Compound; Space group; Case; lab value; Theory; Remark; net spin moment [μB per atom]
LiLuCrO4; P4/nmm; -; -; r2SCAN; -; 0.3
tetragonal MgVPCl; P4/mmm, no. 123; -2.25% (001) biaxial strain; -; PBEsol; -; 0.0
monoclinic lithium metavanadate; C2/c, no. 15; -; -; PBE+U; -; 0.0
monoclinic Mn₂Ni₄ZnGe; C2/m, no. 12; +1.2% [001] uniaxial strain; -; LDA; -; 1.0
monoclinic NaLi₃Mn₄O₈; C2/m, no. 12; -; -; r2SCAN; -; 0.0
CdCoF4; P4/mmm; -; -; LDA+U; -; 0.0
cubic CoTi₂O₄; Fd3̄m, no. 227; -; -; PBE+U; -; 0.2
VF2; P42/mnm; +1% biaxial strain in the (001) plane, other dimensions held; -; HSE03; -; 1.0
HfVO4; P-4m2; at 20 GPa; -; LDA+U; -; 0.2
NdFeO3; Pm-3m; at 15 GPa; -; LAK; not the ground state; 1.4
orthorhombic V₃WO₈; Cmmm, no. 65; -; -; PBEsol; -; 0.4
tetragonal BaMn₂P₂; I4/mmm, no. 139; -; -; SCAN; -; 0.7
trigonal PdNi; P3̄m1, no. 164; -; -; TPSS; -; 0.5
nickel monoxide; -; 2D slab; -; PBE; -; 0.6
WTiO4; P-4m2; -; -; PBE; -; 0.1
hexagonal WVS₂Se₂; P6̄m2, no. 187; -; -; rev-vdW-DF2; -; 0.1
rhombohedral bismuth chromite; R32, no. 155; -2% [0001] uniaxial strain; unstrained BiCrO3 (C2/c): saturation moment per atom = 0.01 μB (in a saturating field, approximate weak net moment of antiferromagnet, below 120 K); PBE0; -; 0.6
CoCu; P-6m2; -2.4% biaxial strain in the (11-20) plane, other dimensions held; -; LDA; -; 0.7
hexagonal VSSe; P6̄m2, no. 187; at the lattice parameters of NbSSe; -; LDA; -; 0.2
tetragonal SrCaCo₂O₄; I4/mmm, no. 139; under biaxial strain of +1.5% in the (110) plane, other dimensions fixed; -; PBE; -; 0.5
lambda-manganese(IV) oxide; -; under biaxial strain of -2.25% in the (001) plane, other dimensions fixed; -; PBEsol; -; 1.0
rhombohedral FeNiO₂; R3̄m, no. 166; -; -; LDA; -; 1.4
VSnS4; -; sheet, +2% uniaxial strain in its plane, at right angles to a shortest lattice vector, other dimensions held; -; PBE; -; 0.1
tetragonal Eu₂Al₂GeS₇; P4̄2₁m, no. 113; -; -; PBE+U; -; 1.2